Computed values

low-density amorphous InGaZnO4 (4.75 g/cm³), O atom (bonded to 1 In, 1 Ga and 1 Zn at 1.82 to 2.07 Å) (the higher in coupling of 2 such), defect-free, quenched sample 6 by HSE06 on r2SCAN geometries (remark: such values missed their lab check; a learned potential made the glass) => ¹⁷O QCC (C_Q) 5.66 MHz
a-In–Ga–Zn–O with cation ratio In:Ga:Zn = 2:1:1, O atom (bonded to 2 In and 2 Zn; 3.00 Å from the defect) at interstitial H (charge -1; as a hydroxyl; nearest metals Zn at 2.1 Å, Zn at 2.3 Å, Ga at 2.3 Å, In at 2.7 Å and In at 3.0 Å) by r2SCAN (remark: such values missed their lab check; a learned potential made the glass; it may ionize in a larger cell; metals trap two of the electrons, and in HSE06 such forms are almost never as stable as charge +1) => ¹⁷O QCC (C_Q) -2.54 MHz, asymmetry parameter of the nuclear quadrupole interaction 0.66